Computed values

crystal, symmetry, functional, magnetization M [μB per atom]
Mg₂BiSe₃F, No. 11, r2SCAN+rVV10, 0.0
Bi₂TeSe₅, No. 11, r2SCAN+rVV10, 0.0